Calculated properties

MnAsSe4 in C2/m by r²SCAN+rVV10 → energy of the cheapest swap of two unlike atoms 0.09 eV
Mg12Ca in I4/mmm, #139 by r²SCAN+rVV10 → elongation of the equilibrium shape 1, flatness of the equilibrium shape 1.045, share of the equilibrium shape on its main form of face 24 %, mean surface energy of the equilibrium shape 0.83 J/m², formation energy of a 5 nm particle 0.138 eV per atom, sphericity of the equilibrium shape 0.98
SnCa2O4 in Pbam, #55, Cr-for-Sn substitution by the study of a defect (r²SCAN, against HSE06's band edges) → defect's formation energy in mid-gap, under the growth that favours it 0.57 eV
Pt4Ba2Ge5 in Cmcm, #63 by r²SCAN → density 9.90 g/cm³, energy above competing phases 24 meV/atom, cohesive energy 4.95 eV/atom, states at Fermi level 0.39 per eV per atom
TaTiTbO6 in Pna2_1, #33 by HSE06 → volume 11.7 Å³ per atom
Mg7Zn16GeS24 in Pm, (10-1) surface by r²SCAN → surface energy 0.46 J/m²
Pt2ScLaGe2 (10-13) surface in P-3m1, #164 by r²SCAN → surface energy 1.27 J/m²
TcMo2CsS3 in P2_1/m, #11 by r²SCAN → volume 24.0 Å³ per atom
Ga3Cu3Te4Se2 in C2, #5 by r²SCAN+rVV10 → density 5.90 g/cm³, energy above competing phases 17 meV/atom, cohesive energy 3.46 eV/atom
MgCsBr3 (11-20) surface in P6_3/mmc, #194 by r²SCAN+rVV10 → surface energy 0.25 J/m²
Bi3TeS6 (30-1) surface in P2_1/m, #11 by r²SCAN+rVV10 → surface energy 0.36 J/m²
Zn2Zr4S (20-1) surface in C2/m, #12 by r²SCAN → work function 4.26 eV
TmCsSiS4 (001) surface in P2_12_12_1, #19 by r²SCAN (remark: 4f levels left out) → ionization potential 3.84 eV
ThAl3 in P63/mmc, (10-11) surface by r²SCAN → work function 3.98 eV
VS5 in C2/c, #15 by r²SCAN+rVV10 → net magnetic moment 0.00 μB per atom
TiGeO3 in R-3, #148 by r²SCAN → density 3.82 g/cm³, energy above competing phases 93 meV/atom, cohesive energy 5.85 eV/atom